When Bi4P2Se3 (space group P-3m1) is calculated with PET-MAD-S 1.6+D3(BJ) (machine-learned potential), the mean atomic volume is 26.7 A^3/atom.

We ran r2SCAN on Sc2InAl2N5 (space group No. 12) (+2% equibiaxial strain in (001)) and found that its strain energy Es is 10.47 meV/atom and its mean biaxial stress (tension positive) is 7.657 GPa.